Computed values

## Pt₉Hf₂Sb [No. 123], neutral Pt-site vacancy (V_{Pt}) (site 1 of 4), 24-atom cell
v2-sregTM results
electronic DOS in a window of about ±0.4 eV centered on the Fermi energy: 0.386 states/eV per atom